DFT results

According to LDA, the (10-10) surface of Zr3NiCu2Al3 (P-62m) (22.5 Å film) has a workfunction of 3.65 eV.

According to HSEsol, a (11-20) slab of Ni2AuSn4 intermetallic (R-3m, no. 166) (10.5 Å thin film) has a workfunction of 4.63 eV.

At the HSE06 level, a (100) film of Ti2WB2 (about 9 Å thick (on the ordered crystal's own axes), with Sc for the outermost Ti) shows a workfunction of 3.47 eV.

According to PBEsol, As substituting for Se in a sheet of GeSSe (8.33% As) (remark: doubtful) has a workfunction of 4.04 eV.

According to HSE06, a (110) film of FeCoZn (about 10 Å thick, with Rh for the outermost Co) has a workfunction of 4.94 eV.

According to optB86b-vdW, Cu2PSe4(101) surface (I-42m, no. 121) (4.8 Å thin film) has a workfunction of 5.53 eV.

According to r2SCAN, the (001) surface of ZrNbNiSi2 (C2/m) (8.2 Å film) has a workfunction of 3.42 eV.

According to PBEsol, the (001) surface of Ba2SnBi2 (Immm) (15.3 Å film) has a workfunction of 1.42 eV.

According to SOGGA, a (110) slab of NbW2Mo intermetallic (Fm-3m, no. 225) (4.5 Å thin film) has a workfunction of 4.48 eV.

According to HSE06, a (10-10) slab of Au3CuIn2Sn6 intermetallic (P-3m1, no. 164) (3.8 Å thin film) has a workfunction of 4.29 eV.

At the r2SCAN level, the (001) surface of TiVGe (P4/nmm) (14.0 Å film) shows a workfunction of 3.35 eV.

At the PBEsol level, a (010) slab of iridium indium bismuth oxide (IrIn2BiO8) (Cmmm, no. 65) (10.4 Å thin film) (remark: not the ground state) shows a workfunction of 6.18 eV.

According to PBEsol, a (110) slab of NbMo8 intermetallic (I4/mmm, no. 139) (13.3 Å thin film) has a workfunction of 4.62 eV.

At the vdW-DF-cx level, a (0001) slab of nickel germanide (Ni3Ge2) (R-3m, no. 166) (18.3 Å thin film) shows a workfunction of 4.81 eV.

According to r2SCAN, the (11-20) surface of TiTaW (P3m1) (6.8 Å film) has a workfunction of 4.73 eV.

According to r²SCAN+SOC, a (010) slab of lead tin sulfide (Pb3SnS4) (C2/m, no. 12) (10.4 Å thin film) (remark: doubtful) has a workfunction of 4.28 eV.

At the BEEF-vdW level, a (101) slab of Hf4CuZn intermetallic (P4/mcc, no. 124) (7.9 Å thin film) shows a workfunction of 3.95 eV.

According to r2SCAN, a slab model of the (100) surface of Ru4Ir4Co intermetallic (~8 Å thick, indexed on the ordered crystal's axes, outermost Ir replaced by Pt) has a workfunction of 4.68 eV.

According to PBEsol, a (110) slab of Mg3IrAu2 intermetallic (P4/mmm, no. 123) (8.8 Å thin film) has a workfunction of 4.20 eV.

According to AM05, Nb2SC MAX phase(11-20) surface (P6_3/mmc, no. 194) (4.9 Å thin film) has a workfunction of 3.83 eV.

At the HISS level, a (10-10) slab of LuPtSn intermetallic (P-62m, no. 189) (12.8 Å thin film) shows a workfunction of 3.53 eV.

At the r2SCAN level, the (11-20) surface of IrSb (P63/mmc) (8.0 Å film) shows a workfunction of 5.04 eV.

At the LDA level, a (10-10) slab of CaHgSn intermetallic (P6_3mc, no. 186) (8.3 Å thin film) shows a workfunction of 4.27 eV.

At the HSE06 level, a slab model of the (010) surface of Y2PtGa2 intermetallic (~8 Å thick, indexed on the ordered crystal's axes, outermost Ga replaced by Pb) shows a workfunction of 3.83 eV.